First-principles data

polar orthorhombic hafnia (Pca2_1), pair made of a vacant O site and Sc at the Hf position, charge +2, spin 1/2, on the O site with 3 Hf at a mean 2.10 Å, about C1 symmetry, nucleus: O with 4 Hf at 2.14 to 2.21 Å, 2.69 Å from the atom with the most spin
functional: r2SCAN on HSE06 geometries
remark: the electron may be partly the host's own; in a test radical the isotropic part was over 25% off the all-electron value
¹⁷O isotropic hyperfine coupling constant: -2.24 MHz
uniaxial hyperfine constant b of the oxygen-17 nucleus (A∥ = a + 2b): -3.97 MHz